Simulation summary

Compound & Case & Functional & Remark & Result \\
\hline
dried amorphous SiO$_{2}$ surface with strained, exposed Si and a free OH density of 1.4 nm⁻² & surface O atom (bonded to Si, and to C of the adsorbate; 1.8 Å below the adsorbate-free surface's top heavy atom) beside reacted CO (inserted into a surface Si-O bond), coverage 0.69 per nm² & r2SCAN ΔSCF on r2SCAN+rVV10 geometries & its lab check passed, but had no case like this; one small patch, and a learned potential made the glass; the surface is metastable, as it has a lower form; other products may be lower & O 1s core-level binding energy (CLBE, from the surface's pre-adsorption vacuum level, aligned to one measured peak) 538.41 eV; O 1s chemical shift referenced to the substrate's own O 1s line 0.24 eV; initial-state term of ΔE$_{B}$(O 1s) relative to the substrate line 0.56 eV; screening component of the substrate-referenced oxygen 1s binding-energy shift -0.32 eV \\
a-Al$_{2}$O$_{3}$ with OH coverage of 7.2 nm⁻² & surface O atom (bonded to H and Al, and to B of the adsorbate; 0.6 Å below the adsorbate-free surface's top heavy atom) beside intact adsorbed BMe3, coverage 0.90 per nm² & PBEsol ΔSCF on r2SCAN+rVV10 geometries & its lab check passed, but had no case like this; one small patch, and a learned potential made the glass; the surface is metastable, as it has a lower form & O 1s core-level binding energy (CLBE, from the surface's pre-adsorption vacuum level, aligned to one measured peak) 537.36 eV; O 1s chemical shift referenced to the substrate's own O 1s line 1.32 eV \\
bare monoclinic HfO2(-111) & surface O atom (bonded to 2 Hf, and to Hf of the adsorbate; level with the adsorbate-free surface's top heavy atom) beside the adsorbed product of the step Hf(NMe2)4 → Hf(NMe2)3* + NMe2*, coverage 0.76 per nm² & HSE06 ΔSCF on r2SCAN+rVV10 geometries & its lab check passed, but had no case like this; the product may have lower forms & O 1s core-level binding energy (CLBE, from the surface's pre-adsorption vacuum level, aligned to one measured peak) 535.32 eV; O 1s chemical shift referenced to the substrate's own O 1s line -0.17 eV \\